DFT results

HfPtPd2 [I4/mmm] by HSE06 → heat of formation -1.0 eV atom⁻¹
C₂SSbZr₄ [P6̄m2] by SevenNet-0 (machine-learned potential) → heat of formation -1.1 eV atom⁻¹
GeSe₆Sn₂ [R3̄] by LDA (remark: doubtful: it includes the strain energy of another functional's geometry) → heat of formation -0.3 eV atom⁻¹
Sr-Ca-La-Au compound SrCaLa₂Au [P4/mmm] by vdW-DF-cx (remark: doubtful: it includes the strain energy of another functional's geometry) → heat of formation -0.1 eV atom⁻¹
H₄Li₄OS₃ [Pm] by RPA@r²SCAN → heat of formation -1.1 eV atom⁻¹
Ta-Nb-Cu-Al compound TaNbCu₃Al₃ [P4mm] by PBEsol → heat of formation -0.1 eV atom⁻¹
SrCaCu₄Si₄ (strontium calcium copper silicide) [Cmmm] by LDA → heat of formation -0.4 eV atom⁻¹
Ba-Au-Bi compound Ba₂AuBi [Fm3̄m] by LDA → heat of formation -0.9 eV atom⁻¹
InAlTe₃ (indium aluminum telluride) [P2₁/m] by r²SCAN → heat of formation -0.5 eV atom⁻¹
NiCr2SnO6 [R3] by r²SCAN+rVV10 → heat of formation -2.0 eV atom⁻¹
Al₂AsGa₂N₃ [P3m1] by r²SCAN → heat of formation -0.8 eV atom⁻¹
PbSn₂HgTe₄ (lead tin mercury telluride) [P2/m] by PET-OMat-S (machine-learned potential) → heat of formation -0.2 eV atom⁻¹
Na₂ThBr₆ (sodium thorium bromide) [P3̄1m] by rVV10 → heat of formation -1.9 eV atom⁻¹
Ge₂MoSi₂W [Amm2] by r²SCAN+SOC → heat of formation -0.2 eV atom⁻¹
Al₂As₄Ga₃Sb [Imm2] by LDA (remark: doubtful: it includes the strain energy of another functional's geometry) → heat of formation -0.3 eV atom⁻¹
Ti-Co-Ir compound Ti₃Co₂Ir₃ [P6̄2m] by r²SCAN → heat of formation -0.5 eV atom⁻¹
Cd6S3Se2Te [C2/m] by LDA (remark: doubtful: it includes the strain energy of another functional's geometry) → heat of formation -0.5 eV atom⁻¹
Mg2PtAg [Fm-3m] by HSE06 (remark: doubtful: it includes the strain energy of another functional's geometry) → heat of formation -0.6 eV atom⁻¹
PScSe₃ [P2₁/m] by SCAN+rVV10 (remark: doubtful: it includes the strain energy of another functional's geometry) → heat of formation -0.9 eV atom⁻¹
LaNi3Rh2 [Cmmm] by PBEsol → heat of formation -0.3 eV atom⁻¹
CaLaTi4Ir6 [I4/mmm] by HSE06 → heat of formation -0.9 eV atom⁻¹
CuMg₃S₃Se [Cm] by LDA → heat of formation -1.0 eV atom⁻¹
SrN3Cl [P21/m] by r²SCAN+D3(BJ) → heat of formation -1.1 eV atom⁻¹
Cd₂Se₂TeZn [I4̄m2] by HSE06 → heat of formation -0.7 eV atom⁻¹
ScB4N5 [I-4m2] by PBEsol → heat of formation -1.0 eV atom⁻¹
Lu₄S₄SeTe [C2/m] by SG4 → heat of formation -1.8 eV atom⁻¹
HfPSiZr [R3m] by PBEsol+SOC (remark: doubtful: it includes the strain energy of another functional's geometry) → heat of formation -0.9 eV atom⁻¹
Ir-Ga-Al compound Ir₂GaAl [P4/mmm] by MACE-MPA-0 (machine-learned potential) → heat of formation -0.7 eV atom⁻¹
Sr-Au-Ga compound SrAu₂Ga [R3̄m] by LDA → heat of formation -0.6 eV atom⁻¹
Cu₂Si (copper silicide) [Fm3̄m] by r²SCAN-L → heat of formation 0.1 eV atom⁻¹
Hf4Nb4MgIn [Cmmm] by r²SCAN → heat of formation -0.1 eV atom⁻¹
Zn₃Si₅ (zinc silicide) [R3̄m] by PBEsol → heat of formation 0.3 eV atom⁻¹